Computed values

Formula & Space group & Case & Functional & Remark & Substitutional energy [eV] \\
\hline
C3 O1 Sc8 & R-3m & In dopant on a Sc site (In$_{Sc}$) (next to 3 C), 1 in 16 & HSE06 hybrid DFT & - & 1.9 \\
P2 Ru4 Y1 & P4$_{2}$/mnm & Cu dopant on a Ru site (Cu$_{Ru}$), 1 in 16 & vdW-DF2 & doubtful: it includes the strain energy of another functional's geometry & 0.4 \\